Q: What does PBE+D3(BJ) give for hawleyite (cadmium sulfide)?
A: The birefringence (extraordinary less ordinary index) is 0.000.
Measurements on CdS (P63mc) find a size of the birefringence of 0.018 (single crystal, at 650 nm).

Task: estimate the PBEsol result for C3Si (space group #156) (remark: doubtful).
Answer: birefringence (extraordinary less ordinary index) 0.044